Computed values

Formula, System, Method, Result
h-BN, "B–Mg defect pair (B(N)–Mg(B)), at the measured lattice, charge 0, spin 1/2, about C1 symmetry, nucleus: N with 3 B at 1.45 to 1.47 Å, 2.52 Å from the atom with the most spin", HSE, isotropic ¹⁴N hyperfine coupling a -0.01 MHz; axial ¹⁴N hyperfine coupling b (A∥ = a + 2b) 1.11 MHz; net spin on the atom (in its Voronoi cell) 0.019 electrons; net p spin on the atom (in its PAW sphere) 0.011 electrons
AlN, "Y–N defect pair (Y(Al)–N(i)), charge +1, spin 1, about C1 symmetry, nucleus: N with 4 Al at 1.84 to 1.91 Å, 2.89 Å from the atom with the most spin", HSE, isotropic ¹⁴N hyperfine coupling a 2.60 MHz; axial ¹⁴N hyperfine coupling b (A∥ = a + 2b) 0.86 MHz; quadrupole coupling eQVzz/h of ¹⁴N 0.39 MHz; field-gradient asymmetry η 0.68; net spin on the atom (in its Voronoi cell) 0.028 electrons; net s spin on the atom (in its PAW sphere) 0.002 electrons